First-principles data

Task: estimate the HSE06+SOC result for electrons as charge carriers in LaBiF6 (lanthanum bismuth fluoride) in No. 38.
Answer: Seebeck coefficient α for a doping density of 1e+18/cm³ at room temperature -588 μV K⁻¹, Seebeck coefficient α for a doping density of 1e+19/cm³ at room temperature -390 μV K⁻¹, Seebeck coefficient α for a doping density of 1e+20/cm³ at room temperature -202 μV K⁻¹ and Seebeck coefficient α for a doping density of 1e+21/cm³ at room temperature -56 μV K⁻¹

Q: What does r2SCAN+SOC give for holes in BiAsSe3 in R3m (remark: The undoped crystal's own electrons and holes change the coefficient by 10 μV/K or more up to 10¹⁹ per cm³ at 600 K and up to 10²⁰ at 900 K, and the second set's often at heavier doping and lower temperature too. Those values, of which some even have their sign reversed, hang on the gap, and on giving electrons and holes the same relaxation time. r2SCAN usually makes a gap too narrow. HSE06 gives these bands a gap of 0.46 eV)?
A: The Seebeck coefficient α for a doping density of 1e+18/cm³ at 900 K is -26 μV K⁻¹, the Seebeck coefficient α for a doping density of 1e+19/cm³ at 900 K is 133 μV K⁻¹, the Seebeck coefficient α for a doping density of 1e+20/cm³ at 900 K is 297 μV K⁻¹ and the Seebeck coefficient α for a doping density of 1e+21/cm³ at 900 K is 137 μV K⁻¹.

Task: estimate the r2SCAN+SOC result for electrons as charge carriers in Sr6Y2Ga4O15 (strontium yttrium gallium oxide) in No. 5.
Answer: peak τ-scaled power factor σS²/τ at room temperature 2.7 ×10¹⁰ W/(m K² s), peak τ-scaled power factor σS²/τ at 600 K 7.3 ×10¹⁰ W/(m K² s) and peak τ-scaled power factor σS²/τ at 900 K 13 ×10¹⁰ W/(m K² s)

Task: estimate the r2SCAN result for fluoroperovskite CaCsF3 (remark: without LO-TO splitting).
Answer: ω_max(Γ) 369 cm-1

Task: estimate the r2SCAN result for Y4Zr3O12 in P1.
Answer: highest longitudinal piezoelectric constant e 0.91 C/m², maximum d33 over all directions 5.5 pC/N, maximum shear piezoelectric response d_shear 7.9 pC/N, magnitude of dh 3.0 pC/N, largest longitudinal piezoelectric voltage constant 26.6 mV m/N and square of the maximum thickness-mode electromechanical coupling factor 1.6 %

Q: What does r2SCAN give for Sr3Al3TaSi2O14 in P321 (at 600 K)?
A: The frequency at 50% cumulative lattice thermal conductivity for 100 nm grains is 72 cm-1 and the frequency at 90% cumulative lattice thermal conductivity for 100 nm grains is 477 cm-1.

Task: estimate the r2SCAN+U result for Magnéli phase V9O17.
Answer: E_f -2.5 eV atom⁻¹

Task: estimate the r2SCAN+rVV10 result for InAgSiSe4 in No. 82.
Answer: one-dimensional r.m.s. amplitude of vibration of silver atoms at 0 K 0.054 angstrom, one-dimensional r.m.s. amplitude of vibration of indium atoms at 0 K 0.043 angstrom, one-dimensional r.m.s. amplitude of vibration of silicon atoms at 0 K 0.050 angstrom and one-dimensional r.m.s. amplitude of vibration of selenium atoms at 0 K 0.047 angstrom

Q: What does r2SCAN+U give for FrNiAlF6 in Imma?
A: The mean onsite force constant of the francium atoms is 33 N/m, the mean onsite force constant of the nickel atoms is 234 N/m, the mean onsite force constant of the aluminum atoms is 390 N/m and the mean onsite force constant of the fluorine atoms is 142 N/m.

Task: estimate the HSE06+SOC result for holes in CaZrO3 in R3c.
Answer: Seebeck coefficient α for a doping density of 1e+18/cm³ at 600 K 866 μV K⁻¹, Seebeck coefficient α for a doping density of 1e+19/cm³ at 600 K 668 μV K⁻¹, Seebeck coefficient α for a doping density of 1e+20/cm³ at 600 K 470 μV K⁻¹ and Seebeck coefficient α for a doping density of 1e+21/cm³ at 600 K 273 μV K⁻¹

Q: What does r2SCAN give for NaSr3PdO6 (sodium strontium palladium oxide) in No. 167?
A: The rms displacement of Na along c at 298 K is 0.080 angstrom, the Na RMS displacement ⊥ c at 298 K is 0.102 angstrom, the rms displacement of Sr along c at 298 K is 0.079 angstrom, the Sr RMS displacement ⊥ c at 298 K is 0.078 angstrom, the rms displacement of Pd along c at 298 K is 0.058 angstrom and the Pd RMS displacement ⊥ c at 298 K is 0.060 angstrom.

Task: estimate the r2SCAN+rVV10 result for Ga2Mg2SeS4 in No. 164.
Answer: phonon contribution to the Helmholtz free energy (T = 50 K) 41 meV per atom, phonon contribution to the Helmholtz free energy (T = 100 K) 38 meV per atom, phonon contribution to the Helmholtz free energy (T = 200 K) 24 meV per atom, phonon contribution to the Helmholtz free energy (T = 298 K) 0.0 meV per atom, phonon contribution to the Helmholtz free energy (T = 600 K) -116 meV per atom and phonon contribution to the Helmholtz free energy (T = 1000 K) -328 meV per atom